Calculated properties

| Formula | Space group | Case | Theory | Young's modulus E in the linear elastic regime [GPa] |
|---|---|---|---|---|
| Si₃N₄ | P31c | α-Si₃N₄-type, uniaxial tension along [0001], other stresses relaxed | DFT (r2SCAN) | 422 |